r²SCAN predicts that CoGa7Si8O28 [P1] has a mass per unit volume of 4.19 g/cm³, a formation energy ΔE_cp relative to the most competing phases of 47 meV atom⁻¹ and an atomization energy per atom of 5.72 eV/atom.
r2SCAN+rVV10 gives SrCdSbH [P3m1] a shear elastic modulus of 26 GPa and a Young's modulus of 64 GPa.